Simulation summary

| Formula | Space group | Functional | Remark | Result |
|---|---|---|---|---|
| HfP$_2$O$_6$F$_2$ | #164 | r2SCAN+rVV10 | - | heat of formation -3.0 eV atom⁻¹ |
| YFe$_2$B$_2$ | #139 | r2SCAN | - | volume 12 Å³/atom |
| TiAl$_3$ | #139 | r2SCAN | - | lowest E$_f$ (antisite pair) 2.08 eV |
| Ca$_2$Pt$_2$Ga | #15 | r2SCAN | - | net magnetic moment μ 0.0 μB per atom |
| LiY$_{12}$Co$_6$ | #204 | r2SCAN | the magnetic order is undecided | net magnetic moment μ 0.0 μB per atom |
| (01-11) TbFe2Al surface | P-3m1, No. 164 | r2SCAN | - | surface energy per unit area 1.6 J/m2 |
| CuMgInTe$_3$ | #8 | r2SCAN | - | net magnetic moment μ 0.0 μB per atom |
| BaZrN2 | P4/nmm | LDA | - | bulk modulus K 117 GPa |